{"compound": "B2NP", "space_group": "P-4m2", "system": "-2% strain applied along the [001] axis", "method": "PET-OMat-S (machine-learned potential)", "volume per atom [A^3/atom]": 8.7}
{"compound": "HgPb2I4", "space_group": "C2/m", "method": "rev-vdW-DF2", "remark": "without LO-TO splitting", "maximum zone-center phonon frequency (no LO-TO splitting) [cm⁻¹]": 113}
{"compound": "TaPt5", "space_group": "C2/m", "method": "HSE", "electronic density of states near the Fermi level (within about 0.2 eV) [states/eV per atom]": 0.430}
{"compound": "ZrReSi", "space_group": "P-62m", "method": "OFR2", "remark": "doubtful: it includes the strain energy of another functional's geometry", "E_f [eV atom⁻¹]": -0.79}
{"compound": "La4SnS3", "space_group": "I4/mmm", "method": "r²SCAN", "volume per atom [A^3/atom]": 28.3}
{"compound": "ordered Sc0.5Ga0.5N", "space_group": "Cm", "system": "+1% strain applied along the [010] axis", "method": "DD-r²SCANH", "computed smallest valence-to-conduction band gap at the same k-point [eV]": 3.302}
{"compound": "Nb2Ru", "space_group": "I4/mmm", "method": "HSE", "E_f [eV atom⁻¹]": -0.32}
{"compound": "hcp Al", "space_group": "P63/mmc", "system": "strained +2.4% in shear between [1-100] and [0001]", "method": "LDA", "electronic density of states near the Fermi level (within about 0.2 eV) [states/eV per atom]": 0.407, "mean Fermi speed [10⁵ m/s]": 14.72, "strain energy E_s [meV per atom]": 1.368, "σ_shear [GPa]": 0.732}